Simulation summary

## InAlP2 (P-4m2), As on In's site
DD-RSH-CAM results
nearest-neighbor As-P distance (charge state -1): 2.43 Å
As dopant offset from the lattice site at q = -1: 0.53 Å
nearest-neighbor As-P distance (charge state -2): 2.39 Å
As dopant offset from the lattice site at q = -2: 0.88 Å